r²SCAN+rVV10 gives MoO2Cl2/monolayer WSe2, freestanding (coverage 0.66 per nm², intact) a shortest non-bonded adsorbate Mo to surface Se distance of 3.72 angstrom, a maximum adsorption-induced Mo–O bond length change of 0.005 angstrom and a maximum adsorption-induced Mo–Cl bond length change of 0.003 angstrom.